First-principles data

## Cs3AuBr2 [I4/mmm, No. 139]
MACE-MPA-0 (machine-learned potential) results
shear modulus (Hill average): 3.67 GPa
Young's modulus (Hill average): 9.59 GPa
elastic constant C11: 13.04 GPa
elastic constant C12: 8.41 GPa
elastic constant C13: 2.86 GPa
elastic constant C33: 20.61 GPa

## Sc3CuAl3Ge2 [P-62m]
PET-OMAD-S (machine-learned potential) results
shear modulus (Hill average): 51.26 GPa
Young's modulus (Hill average): 130.1 GPa
elastic constant C11: 146.1 GPa
elastic constant C12: 77.64 GPa
elastic constant C13: 56.12 GPa
elastic constant C33: 174.2 GPa

## ordered Cd0.8Zn0.2O [I4, No. 79]
MACE-MPA-0 (machine-learned potential) results
shear modulus (Hill average): 42.80 GPa
Young's modulus (Hill average): 114.8 GPa
elastic constant C11: 190.4 GPa
elastic constant C12: 102.2 GPa
elastic constant C13: 95.39 GPa
elastic constant C33: 138.3 GPa

## AuGe2SiP4 [Fmm2, No. 42]
SevenNet-0 (machine-learned potential) results
remark: doubtful: the cell is unstable against strain in DFT
shear modulus (Hill average): 10.81 GPa
Young's modulus (Hill average): 30.52 GPa
Poisson's ratio (Hill average): 0.412
longitudinal speed of sound in a polycrystal: 3.851 km/s
transverse speed of sound in a polycrystal: 1.489 km/s
elastic Debye temperature: 182.1 K

## TaW6 [R-3m, No. 166]
GFN1-xTB (tight binding) results
shear modulus (Hill average): 150.9 GPa
Young's modulus (Hill average): 391.3 GPa
elastic constant C11: 534.2 GPa
elastic constant C12: 217.5 GPa
elastic constant C13: 182.0 GPa
elastic constant C33: 658.2 GPa

## TaNbSi3C5 [P3m1, No. 156]
DFT (PBEsol) results
shear modulus (Hill average): 104.1 GPa
Young's modulus (Hill average): 267.5 GPa
elastic constant C11: 397.4 GPa
elastic constant C12: 118.5 GPa
elastic constant C13: 109.7 GPa
elastic constant C33: 393.7 GPa

## Zn4SSe2Te [Pmm2, No. 25]
Stillinger-Weber (force field) results
shear modulus (Hill average): 35.15 GPa
Young's modulus (Hill average): 92.39 GPa
highest zone-centre vibration of the computed cell: 429.4 cm⁻¹
Poisson's ratio (Hill average): 0.314
longitudinal speed of sound in a polycrystal: 5.042 km/s
transverse speed of sound in a polycrystal: 2.625 km/s

## Ca2La4In2SO [I4/mmm, No. 139]
MACE-MPA-0 (machine-learned potential) results
shear modulus (Hill average): 26.55 GPa
Young's modulus (Hill average): 68.10 GPa
highest zone-centre vibration of the computed cell: 303.7 cm⁻¹
Poisson's ratio (Hill average): 0.283
longitudinal speed of sound in a polycrystal: 4.054 km/s
transverse speed of sound in a polycrystal: 2.232 km/s

## Ca2Al3InO8 [Pm, No. 6]
DFT (PBEsol) results
shear modulus (Hill average): 72.65 GPa
Young's modulus (Hill average): 186.8 GPa
highest zone-centre vibration of the computed cell: 728.7 cm⁻¹
energy of mixing from CaAl2O4 and CaIn2O4 in the P21/m structure: 45.82 meV/atom
Poisson's ratio (Hill average): 0.286
longitudinal speed of sound in a polycrystal: 7.532 km/s

## LiHg2TlS4 [I-42m]
PET-MAD-S 1.6 (machine-learned potential) results
shear modulus (Hill average): 14.44 GPa
Young's modulus (Hill average): 39.02 GPa
elastic constant C11: 51.79 GPa
elastic constant C12: 38.15 GPa
elastic constant C13: 39.24 GPa
elastic constant C33: 57.04 GPa

## AgCu8 [I4/mmm, No. 139]
GFN1-xTB (tight binding) results
shear modulus (Hill average): 20.72 GPa
Young's modulus (Hill average): 57.22 GPa
elastic constant C11: 115.0 GPa
elastic constant C12: 56.78 GPa
elastic constant C13: 69.37 GPa
elastic constant C33: 98.47 GPa

## Tl2ZrCl4IBr [Cm, No. 8]
PET-OMAD-S (machine-learned potential) results
shear modulus (Hill average): 4.00 GPa
Young's modulus (Hill average): 10.76 GPa
highest zone-centre vibration of the computed cell: 304.4 cm⁻¹
energy of mixing from Tl2ZrCl4Br2 and Tl2ZrCl4I2 in the C2/m structure: 1.385 meV/atom
Poisson's ratio (Hill average): 0.344
longitudinal speed of sound in a polycrystal: 1.810 km/s

## ordered Na0.4K0.6Br [C2/m, No. 12]
MACE-MPA-0 (machine-learned potential) results
shear modulus (Hill average): 8.18 GPa
Young's modulus (Hill average): 20.83 GPa
Poisson's ratio (Hill average): 0.273
longitudinal speed of sound in a polycrystal: 3.073 km/s
transverse speed of sound in a polycrystal: 1.717 km/s
elastic Debye temperature: 176.2 K

## NaLiCdI4 [P2/m, No. 10]
MACE-MPA-0 (machine-learned potential) results
shear modulus (Hill average): 6.82 GPa
Young's modulus (Hill average): 17.56 GPa
highest zone-centre vibration of the computed cell: 216.2 cm⁻¹
energy of mixing from Na2CdI4 and Li2CdI4 in the Cmmm structure: -2.121 meV/atom
Poisson's ratio (Hill average): 0.287
longitudinal speed of sound in a polycrystal: 2.287 km/s

## SrReF6 [R-3, No. 148]
DFT (PBEsol) results
shear modulus (Hill average): 7.99 GPa
Young's modulus (Hill average): 16.21 GPa
elastic constant C11: 16.41 GPa
elastic constant C12: -6.93 GPa
elastic constant C13: 4.68 GPa
elastic constant C33: 19.95 GPa

## ordered Ta0.25Nb0.75B [Cm, No. 8]
PET-OMat-S (machine-learned potential) results
shear modulus (Hill average): 192.9 GPa
Young's modulus (Hill average): 464.7 GPa
Poisson's ratio (Hill average): 0.205
longitudinal speed of sound in a polycrystal: 7.570 km/s
transverse speed of sound in a polycrystal: 4.614 km/s
elastic Debye temperature: 671.8 K

## MgSe [Cmc2_1, No. 36]
DFT (r2SCAN) results
shear modulus (Hill average): 17.56 GPa
Young's modulus (Hill average): 47.19 GPa
highest zone-centre vibration of the computed cell: 317.9 cm⁻¹
Poisson's ratio (Hill average): 0.344
longitudinal speed of sound in a polycrystal: 4.746 km/s
transverse speed of sound in a polycrystal: 2.316 km/s

## CaBiO2I [Cmcm, No. 63]
DFT (PBEsol) results
shear modulus (Hill average): 21.82 GPa
Young's modulus (Hill average): 56.42 GPa
Poisson's ratio (Hill average): 0.293
longitudinal speed of sound in a polycrystal: 3.398 km/s
transverse speed of sound in a polycrystal: 1.840 km/s
elastic Debye temperature: 221.5 K

## ZrIr2In [I4/mmm, No. 139]
PET-OMAD-S (machine-learned potential) results
shear modulus (Hill average): 88.37 GPa
Young's modulus (Hill average): 231.3 GPa
elastic constant C11: 283.8 GPa
elastic constant C12: 147.7 GPa
elastic constant C13: 165.6 GPa
elastic constant C33: 290.9 GPa

## K2AuAs [Cmcm, No. 63]
PET-OMAD-S+D3(BJ) (machine-learned potential) results
shear modulus (Hill average): 15.08 GPa
Young's modulus (Hill average): 38.27 GPa
Poisson's ratio (Hill average): 0.269
longitudinal speed of sound in a polycrystal: 2.935 km/s
transverse speed of sound in a polycrystal: 1.649 km/s
elastic Debye temperature: 183.9 K

## Pb3SiO8 [Cmmm, No. 65]
DFT (PBEsol) results
shear modulus (Hill average): 42.45 GPa
Young's modulus (Hill average): 116.8 GPa
Poisson's ratio (Hill average): 0.375
longitudinal speed of sound in a polycrystal: 4.944 km/s
transverse speed of sound in a polycrystal: 2.209 km/s
elastic Debye temperature: 320.8 K

## TaCu2Al [P4mm]
MACE-MPA-0 (machine-learned potential) results
shear modulus (Hill average): 62.14 GPa
Young's modulus (Hill average): 163.9 GPa
elastic constant C11: 218.9 GPa
elastic constant C12: 119.6 GPa
elastic constant C13: 128.8 GPa
elastic constant C33: 171.2 GPa

## HfTa3Nb2C6 [P3m1, No. 156]
MACE-MPA-0 (machine-learned potential) results
shear modulus (Hill average): 204.5 GPa
Young's modulus (Hill average): 513.0 GPa
elastic constant C11: 606.5 GPa
elastic constant C12: 200.7 GPa
elastic constant C13: 232.0 GPa
elastic constant C33: 590.8 GPa

## SrMg6Al2 [P4/mmm, No. 123]
PET-OMat-S (machine-learned potential) results
shear modulus (Hill average): 17.15 GPa
Young's modulus (Hill average): 44.42 GPa
elastic constant C11: 58.54 GPa
elastic constant C12: 18.71 GPa
elastic constant C13: 32.32 GPa
elastic constant C33: 41.22 GPa

## Y5ScWO12 [P1, No. 1]
PET-MAD-S 1.6 (machine-learned potential) results
shear modulus (Hill average): 70.59 GPa
Young's modulus (Hill average): 182.9 GPa
highest zone-centre vibration of the computed cell: 799.2 cm⁻¹
energy of mixing from Sc6WO12 and Y6WO12 in the R-3 structure: 3.439 meV/atom
Poisson's ratio (Hill average): 0.295
longitudinal speed of sound in a polycrystal: 6.511 km/s

## CsLuScF7 [Amm2, No. 38]
DFT (PBEsol) results
shear modulus (Hill average): 37.04 GPa
Young's modulus (Hill average): 95.45 GPa
highest zone-centre vibration of the computed cell: 506.0 cm⁻¹
energy of mixing from CsSc2F7 and CsLu2F7 in the Cmmm structure: 7.014 meV/atom
Poisson's ratio (Hill average): 0.288
longitudinal speed of sound in a polycrystal: 4.925 km/s

## Ca2ScTaO6 [P4/mmm, No. 123]
SOGGA results
shear modulus (Hill average): 92.37 GPa
Young's modulus (Hill average): 234.3 GPa
elastic constant C11: 276.9 GPa
elastic constant C12: 142.4 GPa
elastic constant C13: 76.58 GPa

## TlIn3H4O4 [P1]
MACE-MPA-0+D3(BJ) (machine-learned potential) results
shear modulus (Hill average): 11.06 GPa
Young's modulus (Hill average): 29.82 GPa
Poisson's ratio (Hill average): 0.348

## SrFe2O6 [P-31m, No. 162]
SevenNet-l3i5 (machine-learned potential) results
remark: not the ground state
shear modulus (Hill average): 33.08 GPa
Young's modulus (Hill average): 87.48 GPa
elastic constant C11: 155.5 GPa
elastic constant C12: 76.37 GPa
elastic constant C13: 55.96 GPa
elastic constant C33: 90.14 GPa

## Zn4S2SeTe [P-4m2, No. 115]
Stillinger-Weber (force field) results
shear modulus (Hill average): 35.18 GPa
Young's modulus (Hill average): 93.42 GPa
elastic constant C11: 153.2 GPa
elastic constant C12: 59.35 GPa
elastic constant C13: 70.33 GPa
elastic constant C33: 112.7 GPa

## In2TeMoO8 [Cmmm]
MACE-MPA-0 (machine-learned potential) results
shear modulus (Hill average): 70.93 GPa
Young's modulus (Hill average): 185.0 GPa
Poisson's ratio (Hill average): 0.304
longitudinal speed of sound in a polycrystal: 6.355 km/s
transverse speed of sound in a polycrystal: 3.370 km/s
elastic Debye temperature: 478.4 K

## Sc2InAl2N5 [R3m, No. 160]
PET-OMAD-S (machine-learned potential) results
shear modulus (Hill average): 137.0 GPa
Young's modulus (Hill average): 339.4 GPa
elastic constant C11: 423.0 GPa
elastic constant C12: 135.4 GPa
elastic constant C13: 91.17 GPa
elastic constant C33: 466.3 GPa